Simulation summary

Within DFT-r2SCAN, Sc6In2O [Fm-3m] is found to have a states at the Fermi level of 0.72 per eV per atom.

Within DFT-r2SCAN, La2Ni2InAl [Cm] is found to have a states at the Fermi level of 0.49 per eV per atom.